DFT results

crystal, space group, functional, result
ErNaCl4, P2/c, r2SCAN+rVV10 shifted to the HSE06 gap, refractive index at 589 nm (at 38° from a) 1.71; refractive index at 589 nm (along b) 1.73; refractive index at 589 nm (at 39° from c) 1.74
UB12H12, P31c, r2SCAN shifted to the HSE06 gap, refractive index at 589 nm (across c) 1.61; refractive index at 589 nm (along c) 2.24
PuLa2Cs3Te6, C2/m, r2SCAN+rVV10 shifted to the HSE06 gap, refractive index at 589 nm (perpendicular to the ab plane) 2.33; refractive index at 589 nm (along b) 2.52; refractive index at 589 nm (along a) 2.52
Cs2KAlP2, Ibam, r2SCAN+rVV10 shifted to the HSE06 gap, refractive index at 589 nm (along a) 2.85; refractive index at 589 nm (along b) 2.73; refractive index at 589 nm (along c) 2.81